Calculated properties

r2SCAN predicts that Pb6ZnSTe6 (R3m) has a formation enthalpy of -0.5 eV atom⁻¹. SevenNet-l3i5 (machine-learned potential) gives Cu2TlAlSe4 (I-4) a formation enthalpy of -0.4 eV atom⁻¹. r2SCAN predicts that Mn2Ni3Cu (P4/mmm) has a formation enthalpy of -0.1 eV atom⁻¹. r2SCAN predicts that VNb2N3 (Cm) has a formation enthalpy of -1.3 eV atom⁻¹. r2SCAN gives Hf2ZrAgN (P4/mmm) a formation enthalpy of -0.8 eV atom⁻¹. HSE06 gives Nb5Ag (Cmmm) a formation enthalpy of 0.1 eV atom⁻¹. r2SCAN gives K2NaAg3Sb2 (R-3m) a formation enthalpy of -0.3 eV atom⁻¹. SCAN+rVV10 gives PbGe8C (R3m) a formation enthalpy of 0.4 eV atom⁻¹.